Computed values

| crystal | symmetry | case | functional | result |
|---|---|---|---|---|
| LaSiBO5 | P31 | (10-10) surface, ending in O (out of LaSiO) over O, LaSi and O and, on the other side, ending in O over O, LaSi (out of LaSiO) and O | r2SCAN | mean surface energy 1.07 J/m²; filled surface states above valence top 0.70 eV; empty surface states below conduction bottom 0.33 eV; mean tensile surface stress averaged over directions 1.9 N/m |
| (10-12) hexagonal LaAuSn surface | P63mc, hexagonal | top layer Au, then Sn and 2 La and, on the other side, top layer Sn, then Au and 2 La | r2SCAN | mean surface energy 0.89 J/m²; mean tensile surface stress averaged over directions 0.8 N/m |
| (111) orthorhombic La3Gd5O12 surface | I212121, orthorhombic | top layer 3 O, then 6 O and, on the other side, top layer 2 O, then O | r2SCAN | mean surface energy 0.86 J/m²; filled surface states above valence top 0.37 eV; empty surface states below conduction bottom 0.41 eV; mean tensile surface stress averaged over directions 0.6 N/m |
| (001) orthorhombic Pd3Zn5 surface | Cmmm, orthorhombic | top layer Pd2Zn2, then PdZn3 and, on the other side, top layer PdZn3, then Pd2Zn2 | r2SCAN | mean surface energy 1.39 J/m²; mean tensile surface stress averaged over directions 1.9 N/m |
| (0001) rhombohedral NiPtF2 surface | R-3m, rhombohedral | top layer F, then Ni and, on the other side, top layer Pt, then F | r²SCAN+rVV10 | mean surface energy 0.17 J/m²; cleavage energy 21.2 meV/Å²; mean tensile surface stress averaged over directions 0.1 N/m |
| LaAg2Si2 | I4/mmm | (001) surface, ending in 2 Ag over Si and, on the other side, ending in Si over La | r2SCAN | mean surface energy 1.30 J/m²; mean tensile surface stress averaged over directions 0.7 N/m |
| LaMgPd | P-62m | (0001) surface, ending in Mg3Pd2 over La3Pd and, on the other side, ending in La3Pd over Mg3Pd2 | r2SCAN | mean surface energy 1.03 J/m²; mean tensile surface stress averaged over directions 1.1 N/m |
| (011) orthorhombic Y2Rh2CuSi3 surface | Amm2, orthorhombic | top layer a half-occupied layer of Y, then Rh, Si and Cu and, on the other side, top layer a half-occupied layer of Y, then Y, Rh, Si and Si | r2SCAN | mean surface energy 1.94 J/m²; mean tensile surface stress averaged over directions 0.6 N/m |
| (111) cubic Sc4Ir7Ge6 surface | Im-3m, cubic | top layer 3 Ge, then Sc4Ir6 and, on the other side, top layer Ir, then 3 Ge | r2SCAN | mean surface energy 1.84 J/m²; mean tensile surface stress averaged over directions 1.4 N/m |
| TiCoGe | P-62m | (11-21) surface, ending in 2 Ge over 2 Ti and, on the other side, ending in CoGe over Ti | r2SCAN | mean surface energy 1.83 J/m²; mean tensile surface stress averaged over directions 1.7 N/m |
| (10-11) hexagonal AuNbS2 surface | P-6m2, hexagonal | top layer a half-occupied layer of S, then S and Nb and, on the other side, top layer a half-occupied layer of S, then Au | r2SCAN | mean surface energy 1.11 J/m²; mean tensile surface stress averaged over directions 1.4 N/m |
| (10-10) hexagonal YbPdPb surface | P-62m, hexagonal | top layer YbPdPb, then Pb and, on the other side, top layer Pb, then Pd | r2SCAN | mean surface energy 0.97 J/m²; mean tensile surface stress averaged over directions 0.9 N/m |